DFT results

Within PBEsol, Sn5Co2Y4 (space group C2/m) (+0.5% biaxial strain in the (010) plane) is found to have a density of states within about 0.4 eV of the Fermi level of 0.670 states/eV per atom, an energy relative to the unstrained cell of 0.550 meV/atom and a mean in-plane stress, positive in tension of 0.729 GPa.
Within LAK, TaSr6S8 (space group Fm-3m) is found to have a density of states within about 0.4 eV of the Fermi level of 0.448 states/eV per atom.
NbBaO3 (space group P63/mmc) was studied in PBEsol, where its density of states within about 0.4 eV of the Fermi level equals 0.224 states/eV per atom.
Ni5PtFe4Mn2 (space group Pmm2) was studied in PBEsol, where its density of states within about 0.4 eV of the Fermi level equals 1.073 states/eV per atom, its spin polarisation near the Fermi level equals 6.21 % and its largest spin moment on one atom equals 2.641 μB.
GaZnAu4Ce (space group P42/mmc) was studied in LDA, where its density of states within about 0.4 eV of the Fermi level equals 1.570 states/eV per atom, its spin polarisation near the Fermi level equals 39.66 % and its largest spin moment on one atom equals 0.505 μB.
VTi4Ge3 (space group I4/mcm) (+1.2% uniaxial strain along [110]) was studied in r²SCAN, where its density of states within about 0.4 eV of the Fermi level equals 0.787 states/eV per atom, its energy relative to the unstrained cell equals 1.844 meV/atom and its uniaxial stress, positive in tension equals 3.363 GPa.
Within TM, Pt5SSe4Te5 (space group P3m1) (+1% biaxial strain in the (0001) plane) is found to have a density of states within about 0.4 eV of the Fermi level of 0.363 states/eV per atom.
Within optPBE-vdW, YAlCo (space group Pnma) is found to have a density of states within about 0.4 eV of the Fermi level of 0.740 states/eV per atom.
Within r²SCAN+D3(BJ)-ATM, Mg4La4BiAs3O2 (space group Amm2) is found to have a density of states within about 0.4 eV of the Fermi level of 0.441 states/eV per atom.
Within r²SCAN, AgEu (space group Pnma) is found to have a density of states within about 0.4 eV of the Fermi level of 2.148 states/eV per atom, a spin polarisation near the Fermi level of 78.60 %, a shear modulus (Hill average) of 15.42 GPa, a Young's modulus (Hill average) of 40.50 GPa, a largest spin moment on one atom of 6.994 μB and a Poisson's ratio (Hill average) of 0.314.
Within rVV10, C10H6As4O4 (space group Fmmm) is found to have a density of states within about 0.4 eV of the Fermi level of 0.069 states/eV per atom.
Within PBEsol, Sc5SiSe4S (space group C2/m) (-3% biaxial strain in the (001) plane) is found to have a density of states within about 0.4 eV of the Fermi level of 0.223 states/eV per atom, an energy relative to the unstrained cell of 22.04 meV/atom and a mean in-plane stress, positive in tension of -5.892 GPa.
Ni10Mn (space group C2/m) (+3.6% uniaxial strain along [010]) was studied in PBEsol, where its density of states within about 0.4 eV of the Fermi level equals 1.445 states/eV per atom, its spin polarisation near the Fermi level equals -41.04 %, its largest spin moment on one atom equals 3.066 μB, its energy relative to the unstrained cell equals 7.366 meV/atom and its uniaxial stress, positive in tension equals 6.433 GPa.
Sc3As2Te (space group P63/mmc) was studied in PBEsol, where its density of states within about 0.4 eV of the Fermi level equals 0.300 states/eV per atom.
Within BEEF-vdW, Zn4CuRh3 (space group Cmcm) is found to have a density of states within about 0.4 eV of the Fermi level of 0.319 states/eV per atom.
Within r²SCAN, Cr2V12SiGe (space group Fm-3) is found to have a density of states within about 0.4 eV of the Fermi level of 0.905 states/eV per atom.